Simulation summary

When Rb2ScPaS4 [P2/m] is calculated with DFT-HSE06, the computed band gap is 0.00 eV.